DFT results

Co5GaAl4 [P4/mmm] | DFT-r2SCAN | intraband plasma frequency 3.78 eV | Fermi velocity vF (rms) 5.74 ×10⁵ m/s | ρ0λ product 21.5 ×10⁻¹⁶ Ω m² | smallest intraband plasma frequency 3.38 eV | largest principal plasma frequency 3.97 eV | resistivity × MFP along the best axis 19.4 ×10⁻¹⁶ Ω m²
AuPtZn2 [P4/mmm] | DFT-r2SCAN | intraband plasma frequency 7.64 eV | Fermi velocity vF (rms) 10.5 ×10⁵ m/s | ρ0λ product 10.2 ×10⁻¹⁶ Ω m² | smallest intraband plasma frequency 6.76 eV | largest principal plasma frequency 9.14 eV | resistivity × MFP along the best axis 8.16 ×10⁻¹⁶ Ω m²